DFT results

harmonic transition-state theory on optB88-vdW//rev-vdW-DF2 gives the dissociation of adsorbed RuOF into adsorbed RuF and O on O-precovered Ru(0001) (3.9 O atoms per nm²) (1.02 nm² surface supercell) (remark: the same calculation in rev-vdW-DF2 missed its lab check on clean surfaces' barriers) a log10 of the rate constant of the forward reaction in s⁻¹ at 200 °C of 9.4, a log10 of the rate constant of the forward reaction in s⁻¹ at 300 °C of 10.1, a log10 of the rate constant of the forward reaction in s⁻¹ at 400 °C of 10.5 and a lg(k_rev/s⁻¹) at 300 °C, site-normalised, unit coverages of 8.4.